DFT results

1. HfO2 (polar orthorhombic, No. 29) doped with Y on 3.12% of cation sites and F on 1.56% of anion sites, zero pressure, one Hf31YO63F SQS: HSE06 (remark: not checked against measurements) mean optical permittivity 4.37
2. t-phase HfO2 (space group P42/nmc) with 6.25 cation% Al and 3.12 cation% W, zero pressure, one Hf29Al2WO64 SQS: r²SCAN+rVV10 (remark: not checked against measurements; the tetragonal cell is distorted, and is tetragonal only on average) mean optical permittivity 4.69
3. tetragonal (P42/nmc) Hf0.5Zr0.5O2 with La on 3.12% of the cation sites and P on 3.12% of the cation sites, stress-free, one quasi-random Hf15Zr15LaPO64 cell: r²SCAN+rVV10 (remark: not checked against measurements; the tetragonal cell is distorted, and is tetragonal only on average) mean optical permittivity 4.84
4. t-phase ZrO2 (space group P42/nmc) with 6.25 cation% Zn and 6.25 cation% W, zero pressure, one Zr28Zn2W2O64 SQS: LDA (remark: not checked against measurements) mean optical permittivity 5.63